[transition-state theory on r²SCAN+rVV10 (no better than guessing on published processes)] bare Mo(110) versus amorphous Al2O3 with 7.2 F per nm², initial uptake of MoOCl4 with no inhibitor, partial pressure of the precursor: 10 Pa (remark: this method missed its lab check on sticking probabilities; first steps on ideal surfaces, not a film's selectivity; one patch of a glass that a learned potential made; the limits are for a further step that takes 1 s or no time; the slab has a lower form; this approach missed its lab check on selectivity; uptake on Mo(110) may be too high): lower limit of log10 of the uptake rate on Mo(110) over that on fluorinated Al2O3 (250 °C) = 0.1, lower limit of log10 of the uptake rate on Mo(110) over that on fluorinated Al2O3 (400 °C) = 0.6, lower limit of log10 of the uptake rate on Mo(110) over that on fluorinated Al2O3 (550 °C) = 1.4, upper limit of log10 of the uptake rate on Mo(110) over that on fluorinated Al2O3 (250 °C) = 7.6, upper limit of log10 of the uptake rate on Mo(110) over that on fluorinated Al2O3 (400 °C) = 10.1, upper limit of log10 of the uptake rate on Mo(110) over that on fluorinated Al2O3 (550 °C) = 11.6